First-principles data

Q: What does r2SCAN+rVV10//rev-vdW-DF2 give for AlBrCl_ad → AlBr_ad + Cl_ad on Al-terminated γ-TiAl (110) (remark: this method puts whole depositions too far uphill; the slab's lower magnetic state isn't used)?
A: The reaction energy with each species adsorbed separately is 0.29 eV.

Q: What does scalar-relativistic Hartree-Fock give for a neutral Li atom interacting with a neutral Cs atom in vacuum (lowest state found, referenced to the free atoms) (remark: not checked against measurements)?
A: The interatomic potential at 1.4 Å is 14.84 eV, the interatomic potential at 1.5 Å is 11.00 eV, the interatomic potential at 1.6 Å is 8.231 eV, the interatomic potential at 1.8 Å is 4.811 eV, the interatomic potential at 2 Å is 3.040 eV and the interatomic potential at 2.2 Å is 2.084 eV.